SiNCl (010) (Pca21, orthorhombic) | r2SCAN+rVV10 | VBM depth below vacuum: 7.70 eV
rhombohedral AlF3 (01-12) | r2SCAN | VBM depth below vacuum: 10.03 eV
Al2Te4O11 (101) (P21/c, monoclinic) | r2SCAN | VBM depth below vacuum: 6.19 eV
RbAgHfSe3 (Cmcm), (010) surface | r2SCAN+rVV10 | VBM depth below vacuum: 1.92 eV
InMoO3 (011) (P-1, triclinic) | r2SCAN | VBM depth below vacuum: 4.69 eV
IO3 (100) (P-1, triclinic) | r2SCAN+D4 | VBM depth below vacuum: 8.31 eV
Ag2SnTe2S (Cmc21), (100) surface | r2SCAN+rVV10 | VBM depth below vacuum: 5.12 eV
Be2TeSe (112) (P-4m2, tetragonal) | r2SCAN+rVV10 | VBM depth below vacuum: 5.75 eV
SrAl2S4 (011) (Cccm, orthorhombic) | r2SCAN+rVV10 | VBM depth below vacuum: 6.76 eV
BaZnO2 (01-12) (P3121, trigonal) | r2SCAN | VBM depth below vacuum: 4.48 eV
wurtzite AlN (10-10) | r2SCAN+rVV10 | VBM depth below vacuum: 5.83 eV; vs measured: AlN (P63mc): ionisation energy = 9.5 eV (air-exposed epitaxial film, unchanged after sputter and anneal, synchrotron ARUPS)
maleevite (BaSi2B2O8), (100) surface plane | r2SCAN | VBM depth below vacuum: 6.91 eV
YAlTeO6 (10-12) (P-31c, trigonal) | r2SCAN | VBM depth below vacuum: 6.61 eV
pyrite-type NiAs2 (100) (Pa-3, cubic), ISPIN = 1 | r2SCAN | VBM depth below vacuum: 4.93 eV
FeSbO4 (Cmmm), (010) surface | r2SCAN+U | VBM depth below vacuum: 7.95 eV
AgIn2AsS2 (001) (I-4m2, tetragonal) | r2SCAN | VBM depth below vacuum: 5.51 eV
spinel ZnMn2O4 (001) | r2SCAN | VBM depth below vacuum: 5.38 eV
MgCdZn2S4 (102) (I-42m, tetragonal) | r2SCAN | VBM depth below vacuum: 6.42 eV
BaHfN2 (001) (P4/nmm, tetragonal) | r2SCAN | VBM depth below vacuum: 2.06 eV
SiSe2 (0001) (P-3m1, trigonal) | r2SCAN+rVV10 | VBM depth below vacuum: 5.95 eV
Y2GeO5 (10-1) (C2/c, monoclinic) | r2SCAN | VBM depth below vacuum: 7.17 eV
BaSb2O6 (0001) (P-31m, trigonal) | r2SCAN | VBM depth below vacuum: 4.65 eV
RbHfF5 (Cmce), (100) surface | r2SCAN | VBM depth below vacuum: 7.26 eV
Ag2SnTeS2 (Cmc21), (100) surface | r2SCAN+rVV10 | VBM depth below vacuum: 5.51 eV